| formula | symmetry | theory | incompressibility [GPa] |
|---|---|---|---|
| Ca4InSn2 | R-3m | r²SCAN | 35 |
| NbPd2Au2 | C2/m | r²SCAN | 196 |
| RbY(SeO3)2 | Pnma | r²SCAN | 29 |
| Bi5Ru2O12 | C2/m | r²SCAN | 118 |